Calculated properties

[RPBE] Mo3Si (Pm-3n), off-center F on Mo's site (remark: not checked against measurements): formation energy above that of the most favorable F site, at the Mo-rich extreme where the formation energy of a native defect falls to zero = 0.65 eV, formation energy above that of the most favorable F site, at the Si-rich extreme where the formation energy of a native defect falls to zero = 0.00 eV, relative formation energy of F (most stable site = 0) at chemical potentials midway between the two limits = 0.00 eV